r2SCAN gives an O atom (bonded to 2 In and 1 Ga; 3.87 Å from the defect) at interstitial H (charge -1; as H on metal; nearest metals Ga at 1.6 Å, Ga at 2.6 Å, In at 2.7 Å, Zn at 2.9 Å and Ga at 3.0 Å) in a-InGaZnO4 (remark: such values missed their lab check; a learned potential made the glass; usually not the lowest form at this charge) a ¹⁷O quadrupole coupling C_Q (eQV_zz/h) of 5.20 MHz and a quadrupolar asymmetry parameter ηQ of 0.11.